GaPSr (space group P3m1) by GGA-PBEsol -> atomic volume 23.7 Å3/atom
ordered Mg$_{0.25}$Cd$_{0.5}$Zn$_{0.25}$ (space group Fm-3m) by PET-OMAD-S (machine-learned potential) (remark: without LO-TO splitting) -> highest-frequency Γ mode without LO–TO splitting 205 cm⁻¹